Computed values

Calculations on Ni4O2(OH)3F (space group P2/m) with r²SCAN+U yield a total magnetic moment per atom of 0.2 μB/atom.

Calculations on the (10-11) surface of Hf5Si3N (space group P6_3/mcm) with PBEsol yield a WF of 3.5 eV.

Calculations on NiSn3As4 (space group I-42m) with r²SCAN+rVV10 yield a calculated VBM–CBM gap of 0.0 eV.

Calculations on Ni3In2Al2 (space group I4/mmm) with r2SCAN yield a crystallographic density Dx of 7.48 g/cm³, a cohesion energy of 4.06 eV atom⁻¹ and a density of states at the Fermi level of 0.406 per eV per atom.

Calculations on diamond cubic Si (space group Fd-3m) with r2SCAN yield a crystallographic density Dx of 2.32 g/cm³, a signed distance to the hull of all other phases (positive above) of 1 meV/atom and a cohesion energy of 4.67 eV atom⁻¹. When Si (Fd-3m) is measured, the density is 2.33 g/cm³ (diamond type) and the cohesive energy is 4.63 eV per atom (diamond structure).

With a learned potential, on a structure that the potential relaxed and DFT didn't, we obtain for Nd2Mn2O7 (space group Fd-3m) a volume after relaxation with a machine-learning interatomic potential instead of DFT of 11.66 Å^3/atom, a MLFF formation energy E_form of the MLFF-optimised structure without DFT re-optimisation of -2.796 eV atom⁻¹ and a MLP-predicted formation energy with respect to competing phases for a structure relaxed by the MLP only, without DFT of 3 meV/atom.

Calculations on Ca3(AsO4)2 (space group R-3m) with r2SCAN yield an enthalpy of formation of -2.5 eV atom⁻¹. In experiments on Ca3(AsO4)2 (R3c), the formation enthalpy is -3330.5 kJ/mol (298 K).

With r2SCAN, we obtain for the (1 1 2) surface of MnPtSi (space group Pnma) a WF of 4.7 eV.

With HSE06, we obtain for Sr12AuTa7O32 (space group P1) a calculated VBM–CBM gap of 3.5 eV.

Calculations on the (0 0 1) surface of Mn8Si (space group Fmm2) with RPBE (remark: relaxed again to a volume 10% smaller than its try's) yield an O adsorption energy (RPBE) of -1.41 eV, a C adsorption energy (RPBE) of 0.47 eV and a RPBE adsorption energy difference E_ads(C) − E_ads(O) of 1.88 eV.

Calculations on BiFeCl4 (space group P4/nnc) with r²SCANh yield a calculated VBM–CBM gap of 2.4 eV.

With r2SCAN, we obtain for the (0 0 1) surface of Li3Zn4AsS8 (space group P-4) a surface energy γ of 0.5 J m⁻².

Calculations on Ca2AuN (space group R-3m) with r2SCAN yield a crystallographic density Dx of 6.01 g/cm³, a signed distance to the hull of all other phases (positive above) of 17 meV/atom and a cohesion energy of 4.00 eV atom⁻¹.

Calculations on the (0 1 0) surface of PdHfTi2S6 (space group Cm) with r2SCAN yield a surface energy γ of 0.5 J m⁻².

Calculations on TlSr2MnMoReO12 (space group C2/c) with HSE06 yield a calculated smallest valence-to-conduction band separation at the same k-point of 2.04 eV.

Calculations on ScZr3N (space group Pm-3m) with r2SCAN yield a G-modulus of 64 GPa and a Young's modulus E of 164 GPa.

With r²SCAN+U+rVV10, we obtain for the (0 0 1) surface of TiNbV2O9Cl (space group P4/n) a VBM depth below vacuum of 8.5 eV.

Calculations on Sc5Te7 (space group P21/m) with r²SCAN+rVV10 yield a K0 of 40 GPa.

Calculations on Mg3Hg2Se5 (space group I-4m2) with r²SCAN+rVV10 yield a G-modulus of 15 GPa and a Young's modulus E of 41 GPa.

With r2SCAN, we obtain for the (1 0 0) surface of TlLa2AlTa2O10 (space group C2/c) a VBM depth below vacuum of 5.8 eV.

Calculations on Cu4Si5O12 (space group I-4) with HSE06 yield a total magnetic moment per atom of 0.0 μB/atom.

With r2SCAN, we obtain for the (0 1 1) surface of MnGaN2 (space group Pna2_1) (remark: may be polar) a surface energy γ of 1.8 J m⁻².

With r2SCAN, we obtain for CoSi4 (space group R-3m) a K0 of 132 GPa.

Calculations on Pr2ScGaO6 (space group P2_1/c) with r2SCAN yield a K0 of 179 GPa.